First-principles data

ScAl₂ [Fd-3m], Al self-interstitial, Al-Sc dumbbell on the Sc site, approximately along ⟨1-11⟩
functional: r2SCAN + dilute-defect thermodynamics with r2SCAN vibrations
remark: not checked against measurements
log10 of the equilibrium concentration per lattice site at 400 °C (stoichiometric crystal): -26.8
log10 of the equilibrium concentration per lattice site at 400 °C (0.2 at.% excess Al): -24.0
log10 of the equilibrium concentration per lattice site at 400 °C (0.2 at.% excess Sc): -29.5

AlCu [C2/m], Al_Cu antisite paired with an Cu interstitial, lowest-energy structure identified, lattice parameter β = 125°
functional: PBEsol + dilute-defect thermodynamics with r2SCAN vibrations
remark: not checked against measurements
log10 of the equilibrium concentration per lattice site at 400 °C (stoichiometric crystal): -6.3
log10 of the equilibrium concentration per lattice site at 400 °C (0.2 at.% excess Al): -5.7
log10 of the equilibrium concentration per lattice site at 400 °C (0.2 at.% excess Cu): -6.8